formula  system  method  remark  solute segregation energy at the fracture surface, lowest-energy site of both surfaces, relative to a substitutional site in bulk Mo (negative means attraction to the surface) [eV]
bcc Mo Σ3 (112)[1-10] symmetric tilt grain boundary containing Sc solute  area per solute atom of 0.73 nm²  DFT-r2SCAN  not checked against measurements  -1.20